- S⁺ fragment ion production via e⁻ + IrS3 → IrS2 + S⁺ + 2e⁻ in the gas phase: ωB97M-V//ωB97X-D3(BJ) (remark: not checked against measurements; spin-contaminated) thermochemical threshold energy at 0 K 14.01 eV
- gas-phase EI fragmentation pathway B2(OH)4 + e⁻ → [HOBB(OH)2]⁺ + OH + 2e⁻, parent molecule: tetrahydroxydiboron: B2GP-PLYP-D3(BJ)//ωB97X-D3(BJ) (remark: not checked against measurements; a structure keeps a stray imaginary mode) thermochemical threshold energy at 0 K 12.37 eV
- gas-phase DEA reaction ZnFBr + e⁻ → ZnBr + F⁻: r²SCAN-D4//ωB97X-D3(BJ) (remark: not checked against measurements) thermochemical threshold energy at 0 K 1.80 eV
- the gas-phase dissociative ionization e⁻ + tBuNH2 → NHtBu⁺ (rearranged) + H + 2 e⁻, parent molecule: tert-butylamine: ωB97M-V//ωB97X-D3(BJ) thermochemical threshold energy at 0 K 9.17 eV
- the gas-phase dissociative ionization e⁻ + SbCl2(SH) → SbCl2⁺ + SH + 2 e⁻: CCSD(T)//ωB97X-D3(BJ) (remark: not checked against measurements) thermochemical threshold energy at 0 K 10.85 eV
- dissociative electron attachment to gas-phase CoF3 yielding CoF2⁻ + F: r²SCAN-D4//ωB97X-D3(BJ) (remark: not checked against measurements) thermochemical threshold energy at 0 K 1.57 eV
- electron-impact cracking of SnCl4(OH2) gas to SnCl3(OH2)⁺ + Cl + 2e⁻: PBE0-D3(BJ)//ωB97X-D3(BJ) (remark: not checked against measurements) thermochemical threshold energy at 0 K 10.79 eV
- gas-phase dissociative ionization e⁻ + GeCl3(StBu) → GeCl2(StBu)⁺ + Cl + 2 e⁻: r²SCAN-D4//ωB97X-D3(BJ) (remark: not checked against measurements) thermochemical threshold energy at 0 K 11.07 eV
- the gas-phase dissociative electron attachment e⁻ + NCl2Br → NClBr + Cl⁻: ωB97M-V//ωB97X-D3(BJ) (remark: not checked against measurements) thermochemical threshold energy at 0 K -2.03 eV
- the gas-phase ion-pair formation e⁻ + BHMe2 → BHMe⁺ + CH3⁻ + e⁻: B2GP-PLYP-D3(BJ)//ωB97X-D3(BJ) (remark: not checked against measurements) thermochemical threshold energy at 0 K 11.35 eV
- fragmentation of an isolated ZrCl2(OH) molecule into ZrCl2⁻ and OH upon electron attachment: CCSD(T)//ωB97X-D3(BJ) (remark: not checked against measurements) thermochemical threshold energy at 0 K 4.19 eV
- gas-phase dissociative ionization e⁻ + ZrCpBr → ZrBr⁺ + Cp + 2 e⁻: CCSD(T)//ωB97X-D3(BJ) (remark: not checked against measurements) thermochemical threshold energy at 0 K 11.69 eV